Simulation summary

V3Sb2 (C2/m) by r2SCAN → volume 18.7 Å^3/atom
Nb₂NiB₂ (Cmmm, No. 65) by r2SCAN → volume 11.3 Å^3/atom